Calculated properties

## cubic Ca1 Pt4 Si12 (Im-3, No. 204)
r²SCAN results
interband ε2 (3 eV): 13
interband ε2 (5 eV): 8.6

## tetragonal Cr1 F4 Ra1 (I4/mcm, No. 140)
r²SCAN+U shifted to the HSE06 gap results
onset of direct absorption at 1 per μm: 4.86 eV
theoretical onset above band gap: 0.50 eV
onset of direct absorption at 10 per μm: 6.63 eV
direct absorption at 589 nm: 0.00 per μm
efficiency of an ideal solar cell 0.5 μm thick by direct absorption: 0.0 %